First-principles data

Al$_2$YLaO$_6$ (R32, rhombohedral); DFT (PBEsol) (remark: doubtful: it includes the strain energy of another functional's geometry); E$_{mix}$ (ref. YAlO$_3$ and LaAlO$_3$, both R$\bar{3}$c): 17.38 meV atom⁻¹